We ran r2SCAN+rVV10 on Cr$_\text{Al}$ in Cr3Si-type Mo$_3$Al (1/8 substitution) and found that its substitution energy E$_{sub}$ is 2.0 eV.